Simulation summary

Crystal & Symmetry & Theory & Shear modulus G [GPa] & Young's modulus [GPa] \\
\hline
Ge2SiSe6 & C2/c & r2SCAN+rVV10 & 15 & 37 \\